Crystal	Theory	Conduction band offset (Si0.09375Ge0.90625 relative to Si) [eV]	Valence band offset (Si relative to Si0.09375Ge0.90625) [eV]	Calculated bandgap of Si [eV]	Calculated bandgap of Si0.09375Ge0.90625 [eV]
junction between silicon and Si0.09375Ge0.90625 (substrate: Si(110))	HSE06 with spin–orbit coupling	0.126	-0.985	1.12	0.263